CaMgNb2B8 (Immm, no. 71) by DFT-HSE06 => cell volume per atom 9.9 Å3/atom
MgNa2SnTe4 (I-4) by DFT-r2SCAN (remark: doubtful: it relaxed to a cell whose proportions differ from the given one's by over 8%) => electron effective mass 0.79 m_0
LaZnAsN (R3m, no. 160) by DFT-HSE06 => minimum optical phonon frequency ω_min at the Γ point (imaginary modes negative) 82.35 1/cm
LaPt4Al3 (R-3m, no. 166), +2.25% biaxial strain in (11-20), no Poisson relaxation by DFT-HSE06 => computed bandgap energy 0.00 eV